formula & symmetry & system & method & remark & result \\
\hline
GaAl$_{3}$O$_{6}$ & R3 & -2.4% (0001) biaxial strain & GGA-PBE & - & energy relative to the unstrained cell 18.23 meV/atom; mean in-plane stress, positive in tension -13.50 GPa \\
CdMnSeTe & R3m & +2% uniaxial strain along [0001], other dimensions held & LDA & not the ground state & hole mass (harmonic mean over directions) 0.127 m_e; largest spin moment on one atom 4.733 μB; energy relative to the unstrained cell 2.532 meV/atom; uniaxial stress, positive in tension 1.434 GPa \\
ZnTiNiO$_{4}$ & Imma & - & HSE & - & net magnetic moment 0.3 μB per atom \\
In$_{3}$GaSe$_{4}$ & Pm & - & PBE+D3(BJ) & - & shortest distance from Se to its first shell of neighbours 2.486 Å; longest distance from Se to its first shell of neighbours 2.682 Å \\